{"formula": "Ta at the Σ7 (21-30)[0001] symmetric tilt grain boundary in hcp Ru", "case": "substituting for Ru 0.8 Å from the boundary plane, one solute atom per 0.61 nm²", "xc": "DFT-r2SCAN", "remark": "this method missed its lab check", "energy change on moving the solute from a substitutional site in bulk Ru to the segregation site [eV]": -0.56}